According to HSE06 hybrid DFT, Al7N2P5 in R3m (remark: doubtful: it includes the strain energy of another functional's geometry) has a formation energy of -0.66 eV/atom.
According to r2SCAN meta-GGA, Ga2At3 in I41/amd (+1.5% biaxial strain in the (110) plane) has a lattice constant a of 6.693 Å, a lattice constant c of 17.18 Å, a density of 6.645 g/cm³, a mean distance to the nearest neighbour of 3.372 Å, a shortest distance from At to its first shell of neighbours of 3.347 Å and a strain normal to the (110) plane of -1.417 %.
According to r2SCAN+D3(BJ), H₂ScBr₅ in P1, no. 1 has a volume of 25.6 Å³/atom.
At the HSE06 hybrid DFT level, ordered GaAs₀.₅Sb₀.₅ in P3m1, no. 156 (under 8 GPa) shows a calculated band gap of 0.38 eV. Experimentally, GaAs0.5Sb0.5 (alloy, F-43m) at ambient pressure has a band gap of 0.81 eV.
At the DFT (PBEsol) level, AuPdIn in C2/m, no. 12 shows a longitudinal speed of sound in a polycrystal of 3.538 km/s, a transverse speed of sound in a polycrystal of 1.161 km/s and an elastic Debye temperature of 152.4 K.
At the AM05 level, CaAuAs in P6₃mc, no. 186 shows a volume of 21.8 Å³/atom.
According to r2SCAN meta-GGA, Gd2Si2O7 in C2/m (at 5 GPa) has a net magnetic moment of 1.27 μB/atom.
According to PET-OMat-S (machine-learned potential), LaSc₃O₆ in R3̄, no. 148 has a shear modulus (Hill average) of 61.78 GPa, a Young's modulus (Hill average) of 159.5 GPa, an elastic constant C11 of 265.0 GPa, an elastic constant C12 of 118.9 GPa, an elastic constant C13 of 61.99 GPa and an elastic constant C33 of 173.1 GPa.
According to HSE06 hybrid DFT, Ta₅Fe in P4/mmm, no. 123 (-1.2% (100) biaxial strain) (remark: without LO-TO splitting) has a highest zone-center phonon frequency of 234 cm-1.
According to DFT (PBEsol), Hf₂Zr₂CN₃ in P4/mmm, no. 123 (at the lattice parameters of Hf₂Nb₂CN₃) has a mean distance to the nearest neighbour of 2.227 Å and a mean distance from the Zr site to its 6 nearest neighbours of 2.231 Å.
At the r2SCAN meta-GGA level, GaAl2PAs2 in I-4m2 shows a hole mass (harmonic mean over directions) of 0.266 m_e.
At the HSE06 hybrid DFT level, Ba₂NiSbO₆ in Fm3̄m, no. 225 (remark: without LO-TO splitting) shows a highest zone-center phonon frequency of 635 cm-1.